{"formula": "Bi₈Se₃ (bismuth selenide)", "sg": "R3̄m, rhombohedral", "xc": "HSE06 with spin-orbit coupling", "narrowing of HSE06's band gap by spin-orbit coupling [eV]": 0.00}
{"formula": "SrSb₂ (strontium antimonide)", "sg": "P2₁/m, monoclinic", "xc": "HSE06 with spin-orbit coupling", "narrowing of HSE06's band gap by spin-orbit coupling [eV]": 0.00, "band gap by HSE06 without spin-orbit coupling [eV]": 0.00}
{"formula": "Ga8SbAs7", "sg": "F-43m", "xc": "HSE06 with spin-orbit coupling", "narrowing of HSE06's band gap by spin-orbit coupling [eV]": 0.15}
{"formula": "intermetallic SrHgSn", "sg": "P6₃mc, hexagonal", "xc": "HSE06 with spin-orbit coupling", "narrowing of HSE06's band gap by spin-orbit coupling [eV]": 0.00}
{"formula": "Te2Se", "sg": "P63mc", "xc": "HSE06 with spin-orbit coupling", "narrowing of HSE06's band gap by spin-orbit coupling [eV]": 0.54, "band gap by HSE06 without spin-orbit coupling [eV]": 0.54}
{"formula": "Cu₃SbTe₄", "sg": "I4̄2m, tetragonal", "xc": "HSE06 with spin-orbit coupling", "narrowing of HSE06's band gap by spin-orbit coupling [eV]": 0.00}
{"formula": "CaPd₃P₂ (calcium palladium phosphide)", "sg": "C2/m, monoclinic", "xc": "HSE06 with spin-orbit coupling", "narrowing of HSE06's band gap by spin-orbit coupling [eV]": 0.00}
{"formula": "CaInSb", "sg": "P4/nmm", "xc": "HSE06 with spin-orbit coupling", "narrowing of HSE06's band gap by spin-orbit coupling [eV]": 0.00, "band gap by HSE06 without spin-orbit coupling [eV]": 0.00}
{"formula": "Hg2GeSiAs4", "sg": "I-4", "xc": "HSE06 with spin-orbit coupling", "narrowing of HSE06's band gap by spin-orbit coupling [eV]": 0.08}